Computed values

## tetragonal CrMnIr$_2$ [P4/mmm, No. 123], (001)-oriented surface, outermost layer 2 Ir, subsurface CrMn
DFT (r2SCAN) results
E$_{vac}$ − E$_F$: 5.0 eV

## hexagonal CaNi$_4$B [P6/mmm, No. 191], (0001)-oriented surface, outermost layer CaNi$_2$, subsurface 3 Ni
DFT (r2SCAN) results
E$_{vac}$ − E$_F$: 3.8 eV

## rhombohedral Mn$_3$Nb(PO$_4$)$_6$ [R3, No. 146], (01-12)-oriented surface, outermost layer O (out of 3 O), subsurface O
DFT (r2SCAN) results
E$_{vac}$ − E$_F$: 8.1 eV

## cubic TbAl$_2$ [Fd-3m, No. 227], (100)-oriented surface, outermost layer half a layer of Al, subsurface Tb
DFT (r2SCAN) results
E$_{vac}$ − E$_F$: 3.6 eV

## monoclinic Ca$_2$Rh$_2$Ga$_3$Sn [Cm, No. 8], (001)-oriented surface, outermost layer Sn, subsurface CaRh
DFT (r2SCAN) results
E$_{vac}$ − E$_F$: 4.2 eV

## orthorhombic TiRuSi [Pnma, No. 62], (001)-oriented surface, outermost layer Ti, subsurface Si
DFT (r2SCAN) results
E$_{vac}$ − E$_F$: 3.5 eV

## Ta14AuS2 [R-3], (0001) surface, ending in Ta3S over Ta
DFT (r2SCAN) results
E$_{vac}$ − E$_F$: 3.9 eV

## hexagonal YMgGa [P-62m, No. 189], (10-10)-oriented surface, outermost layer YMgGa, subsurface Mg
DFT (r2SCAN) results
E$_{vac}$ − E$_F$: 3.5 eV

## monoclinic CoV$_2$Se$_4$ [C2/m, No. 12], (40-1)-oriented surface, outermost layer Co$_{0.5}$Se$_{0.5}$ (out of CoSe$_2$), subsurface half a layer of V, half a layer of Se, half a layer of Se, half a layer of V, Co$_{0.5}$Se$_{1.5}$ (out of CoSe$_2$) and V
DFT (r2SCAN) results
E$_{vac}$ − E$_F$: 4.7 eV

## rhombohedral Mg$_2$B [R3m, No. 160], (01-12)-oriented surface, outermost layer B, subsurface Mg
DFT (r2SCAN) results
E$_{vac}$ − E$_F$: 3.9 eV

## Ca8In3 [P-1], (001) surface, ending in half a plane of Ca over Ca
DFT (r2SCAN) results
E$_{vac}$ − E$_F$: 2.4 eV

## Ca5Al2Bi6 [Pbam], (120) surface, ending in half a plane of Ca over CaBi
r2SCAN+rVV10 results
E$_{vac}$ − E$_F$: 3.8 eV

## trigonal Pb$_2$Bi$_2$Te$_5$ [P-3m1, No. 164], (10-10)-oriented surface, outermost layer half a layer of Pb$_2$Te, subsurface BiTe$_2$
r2SCAN+rVV10 results
E$_{vac}$ − E$_F$: 4.4 eV

## Zr3InN [Cmcm], (010) surface, ending in half a plane of In over 2 Zr
DFT (r2SCAN) results
E$_{vac}$ − E$_F$: 4.0 eV

## hexagonal ScMnSi [P-62m, No. 189], (11-20)-oriented surface, outermost layer Mn, subsurface 2 Sc
DFT (r2SCAN) results
E$_{vac}$ − E$_F$: 3.2 eV

## tetragonal CaY$_4$Ag$_5$ [P4/mmm, No. 123], (001)-oriented surface, outermost layer Ag, subsurface Y
DFT (r2SCAN) results
E$_{vac}$ − E$_F$: 4.0 eV